Simulation summary

1. ZnTe (F-43m) at a substitutional I doping level of 2.8×10²⁰ cm⁻³ (Te-site dopant fraction x = 1.56%), ordered neutral dopants, undoped-host lattice (r2SCAN+rVV10), site sym. -43m: DFT-r2SCAN (remark: not checked against measurements) mean I nearest-neighbour bond length 2.849 Å, I displacement from the substitutional site 0.00 Å, average bond length of the replaced host atom before doping 2.633 Å